DFT results

free-standing (110) slab of monoclinic (P21/c) Hf0.5Zr0.5O2 with 8 cation layers, clean (1×2) slab, Hf planes alternating with Zr planes by r2SCAN+rVV10 (remark: not checked against measurements) => mean nearest-neighbor cation–anion distance in cation layer 7 from the face with higher E_vac 2.129 Å, mean nearest-neighbor cation–anion distance in cation layer 8 from the face with higher E_vac 2.072 Å
clean (110) surface of tungsten, reaction Ta(NtBu)(NMe2)3 → Ta(NtBu)(NMe2)2* + NMe2* (Ta(NtBu)(NMe2)3 = (tert-butylimido)tris(dimethylamido)tantalum) at a full inhibitor layer of aniline (bound by aniline → C6H6N* + ½ H2; 2.0 per nm²), 1.48 nm² of surface per supercell by rev-vdW-DF2//r2SCAN+rVV10 (remark: not checked against measurements) => transition-state energy relative to the separated reactants -0.25 eV, E_TS − E_IS, with the adsorbed state as initial state (IS) 0.70 eV, change in transition-state energy due to the inhibitor (inhibited − uninhibited, most favorable site on each) 3.46 eV, energy change of reaction from isolated reactants to adsorbed products -1.05 eV
(2×1)-reconstructed Ge(100) surface with each dimer capped by one OH and one H and all OH on the same side of the row, band of the bend of GeH bonded to three Ge (6 modes per cell) at the reacting site after the step O-H* + HfCl4 → O-HfCl3* + HCl, computational cell 1.3 nm² in area by GGA-PBEsol (remark: not checked against measurements; the product may have lower forms) => infrared intensity per cell for polarization perpendicular to the surface 4.3 km/mol
hydroxylated m-HfO2(-111) with 2.3 terminal and 2.3 bridging OH groups per nm², band of the O-H stretch of OH bonded to two Hf (one mode per cell) at the reacting site after the step O-H* + HfCl4 → O-HfCl3* + HCl, computational cell 1.3 nm² in area by rev-vdW-DF2 (remark: not checked against measurements; the product may have lower forms) => infrared intensity per cell for polarization perpendicular to the surface 1.1 km/mol
3C-silicon carbide, Be-for-Si substitution by DD-RSH-CAM => ε(0/-) − E_v 0.62 eV, E_c − ε(0/-) 1.82 eV, ε(-/2-) − E_v 1.42 eV, E_c − ε(-/2-) 1.02 eV; vs measured: SiC (6H, P63mc): defect level above the valence band = 0.6 eV (for Be, 300 to 1000 K, acceptor, second of two levels, Hall data); SiC (phase not stated): defect level above the valence band = 0.6 eV (3e+17 carriers per cm³, for Be, 100 to 400 K, acceptor, electrical measurements), defect level above the valence band = 0.42 eV (for Be, acceptor, simplified-model analysis, Hall measurements), defect level above the valence band = 0.62 eV (for Be, acceptor, second of two levels, thermal activation energy at low concentration)
D022 vanadium trialuminide, single-crystalline D0_22 phase, (100) top surface, I ∥ [010], specularity parameter p = 0 at all surfaces by r2SCAN + a Boltzmann size-effect model (remark: not checked against measurements; its bulk resistivity comes from a calculation that missed its lab check) => thin-film resistivity at 295 K and 5 nm thickness 165 μΩ cm, thin-film resistivity at 295 K and 10 nm thickness 110 μΩ cm, thin-film resistivity at 295 K and 20 nm thickness 77.2 μΩ cm
In-Ga-Zn oxide (amorphous, 3:1:2 metal atomic ratio), In atom (bonded to 5 O at 2.09 to 2.23 Å), melt-quench model no. 3, without defects by r2SCAN meta-GGA (remark: such values missed their lab check, which had only other elements; a learned potential made the glass; the sign means little, as η is near 1) => ¹¹⁵In quadrupolar coupling constant C_Q 168 MHz, quadrupolar asymmetry 0.97
amorphous In-Ga-Zn oxide (In:Ga:Zn = 2:1:3), O atom (bonded to 1 In and 3 Zn; 3.57 Å from the defect) at interstitial H (charge -1; as a hydroxyl; nearest metals Zn at 2.3 Å, Zn at 2.4 Å, Zn at 2.5 Å, In at 2.5 Å and Zn at 2.7 Å) by r2SCAN meta-GGA (remark: not checked against measurements; a learned potential made the glass; it may ionize in a larger cell; metals trap two of the electrons, and in HSE06 such forms are almost never as stable as charge +1; includes a lasting rearrangement of the glass; without the cell's charged background, about 0.2 eV higher per unit of positive charge; with the core hole its sign may differ) => initial-state O 1s core-level shift (CLS) from the mean O binding energy in the defect-free film 0.20 eV, initial-state chemical shift of the O 1s XPS binding energy from the same atom's defect-free value -0.37 eV
decomposition of CHCCHCHC* into CCHCHC* + CH* on the Si-terminated (021) facet of TiSi2 in the C49 structure (cell axes a < c < b) by harmonic transition-state theory on optB88-vdW//rev-vdW-DF2 (remark: the same calculation in rev-vdW-DF2 missed its lab check on barriers; the barrier may be too low, as DFT didn't follow the whole path) => log10 of the rate constant of the forward reaction in s⁻¹ at 200 °C -2.7, log10 of the rate constant of the forward reaction in s⁻¹ at 300 °C 0.2, log10 of the rate constant of the forward reaction in s⁻¹ at 400 °C 2.1, 300 °C reverse rate constant per site at unit coverages, log10(k/s⁻¹) -1.8
reaction of Co(tmeda)Cl2* with Al(C2H5)3* to form Co(tmeda)Cl* and Al(C2H5)3Cl* on Al/Co-terminated CoAl(110), tmeda: tetramethylethylenediamine by harmonic transition-state theory on optB88-vdW//rev-vdW-DF2 (remark: the same calculation in rev-vdW-DF2 missed its lab check on barriers; only an estimate, as no saddle converged) => log10 k_fwd (s⁻¹ per site, unit coverages) at 200 °C -0.1, log10 k_fwd (s⁻¹ per site, unit coverages) at 300 °C 1.8, log10 k_fwd (s⁻¹ per site, unit coverages) at 400 °C 3.1, 300 °C reverse rate constant per site at unit coverages, log10(k/s⁻¹) 0.3
β-phase Si3N4(0001) covered by 6.0 OH and 6.0 NH per nm², reaction O-H* + RuCp2 → O-Ru(C5H5)* + CpH (RuCp2 = bis(cyclopentadienyl)ruthenium), 1.50 nm² of surface per supercell by r2SCAN+rVV10 (remark: not checked against measurements; the slab has a lower form) => energy change of reaction from isolated reactants to adsorbed products 0.48 eV, overall energy change of reaction from isolated reactants to isolated products 2.13 eV, energy cost of desorbing the volatile by-product 1.65 eV
otherwise clean Si0.5Ge0.5(001)-(2×1) coherently strained to Si (−2.0% strain), reaction SiH2* → SiH* + H* (decomposition of an adsorbed fragment; the group's H moves to a surface Si atom that is two bonds from its site) bridging the two atoms of one dimer (Si and Si), slab model with a 2.36 nm² lateral cell by transition-state theory on RPBE//r2SCAN+rVV10 (remark: r2SCAN+rVV10 missed its lab check on barriers; one random arrangement of the alloy) => log10 of the rate constant in s⁻¹ at 400 °C 5.2, log10 of the rate constant in s⁻¹ at 600 °C 7.0, log10 of the rate constant in s⁻¹ at 800 °C 8.1, log10 of the rate constant in s⁻¹ at 1000 °C 8.9
lone Cu adatom on 1.5% biaxially compressed Ta(110) by r2SCAN+rVV10 (remark: not checked against measurements) => lowest hopping diffusion barrier 0.302 eV
the gas-phase dissociation InMe3(C2H4)⁻ → InMe2(C2H4) + CH3⁻ by ωB97M-V//ωB97X-D3(BJ) (remark: not checked against measurements) => D(0 K) 3.00 eV
ScAl7N8 (Cm, #8), Be-for-Sc substitution, alloy with ordered site occupancies by r2SCAN with HSE06 band edges (remark: a further charge may be stable; this method missed its lab check) => max. stable charge state q 0.00 e, lowest stable charge state q -1 e
a free-standing (110) film of 8 cation layers cut from cubic (fluorite, Fm-3m) CeO2, with 1 × (O replaced by 2 F) on each face per 42 Å² cell by one-shot HSE06 on r2SCAN+rVV10 orbitals and geometries (remark: not checked against measurements; the k-mesh can miss a band edge) => ionisation energy I (mean of top and bottom faces) 8.26 eV